crystal; space group; case; method; remark; result; observed
MnNi2Zn2; P2/m; -; DFT-r2SCAN; -; volume 12.3 Å³ per atom; -
LiMnTe2; P3m1; -; DFT-r2SCAN; the magnetic order is undecided; "maximum magnetic moment on an individual atom 4.20 Bohr magnetons; saturation magnetization 0.39 T; magnitude of the spin polarization at the Fermi level 48 %; energetic preference for ferromagnetism over the lowest-lying alternative ordering 1 meV per magnetic atom"; -
SrAgAs; P63/mmc; -; DFT-r2SCAN; -; ΔEf -0.92 eV atom⁻¹; -
TlI-type AgCl; Cmcm; -; HSEsol; -; magnetization M 0.00 μ_B/atom; -
TiNF; P4/nmm; -; DFT-HSE06; -; ΔEf -2.39 eV atom⁻¹; -
Tl4CdCl6; Im-3m; -; HSEsol; -; theoretical Eg 3.75 eV; -
VB4; Pnnm; -; DFT-r2SCAN; -; magnetization M 0.00 μ_B/atom; -
CaPt3S4; Pm-3n; -; DFT-HSE06; -; theoretical minimum direct energy gap 0.44 eV; -
Mn3Al4Cr2O12; I41/amd; -; r2SCAN+U; -; "maximum magnetic moment on an individual atom 4.02 Bohr magnetons; saturation magnetization 0.00 T; energetic preference for ferromagnetism over the lowest-lying alternative ordering -30 meV per magnetic atom"; -
CdSO4; Cmcm; -; DFT-HSE06; -; "theoretical minimum direct energy gap 5.34 eV; density ρ 4.29 g/cm³; formation energy with respect to competing phases -79 meV atom⁻¹"; CdSO4 (Pmn21): density 4.691 g/cm³ (293 K)
BaCo2O3; Imm2; -; r2SCAN+U+rVV10; -; ΔEf -1.71 eV atom⁻¹; -
Sr2VMoO6; I4/m; -; r2SCAN+U; -; ΔEf -2.80 eV atom⁻¹; -
YbBeSi; P63/mmc; -; DFT-PBE; -; volume 17.6 Å³ per atom; -
U2OsSi; I4/mmm; -; DFT-r2SCAN; -; "maximum magnetic moment on an individual atom 0.93 Bohr magnetons; saturation magnetization 0.00 T; magnitude of the spin polarization at the Fermi level 0.0 %"; -
LiAl(SO4)2; P-4; -; the Bethe-Salpeter equation (on r2SCAN's bands); -; "lowest singlet exciton binding energy from the Bethe–Salpeter equation 1.931 eV; splitting between the lowest singlet and the lowest bright exciton 1513 meV; singlet–triplet energy gap ΔEST 361.6 meV"; -
CaIn2S4; R-3m; -; DD-r2SCANH with spin-orbit coupling; -; theoretical Eg 2.08 eV; CaIn2S4 (Fd-3m): optical gap 2.03 eV (powder, direct, hydrothermal microspheres, UV-Vis DRS Tauc plot)
LiAlSiO4; Pc; -; DFT-PBE; -; ΔEf -2.77 eV atom⁻¹; LiAlSiO4 (eucryptite): formation enthalpy -507.1 kcal/mol (298 K)
TiMnBN; Cmcm; -; DFT-r2SCAN; -; "maximum magnetic moment on an individual atom 1.76 Bohr magnetons; saturation magnetization 0.00 T; magnitude of the spin polarization at the Fermi level 0.0 %; energetic preference for ferromagnetism over the lowest-lying alternative ordering -88 meV per magnetic atom"; -
Cs2NaInH6; R-3m; gap: G0W0, wavelength: 589, thickness: 500; r2SCAN with independent particles and G0W0's gap; -; "polarization anisotropy of the absorption onset 0.18 eV; α(589 nm) 0.00 per μm; electronic contribution to the relative permittivity at the independent-particle level 3.17; V-number 28.5"; -
Rb4Mn3F12; Cmmm; -; r2SCAN+U; -; theoretical minimum direct energy gap 1.48 eV; -
HgSiH4; P21/m; -; DFT-HSE06; -; theoretical Eg 3.29 eV; -
UO2Br2; Pnma; -; r2SCAN+rVV10; -; "shear modulus G 18 GPa; E 46 GPa"; -
Ti3Pd3GeP2; P-62m; -; DFT-r2SCAN; -; K0 176 GPa; -
NaLuF4; I41/amd; -; DFT-HSE06; -; theoretical minimum direct energy gap 9.04 eV; -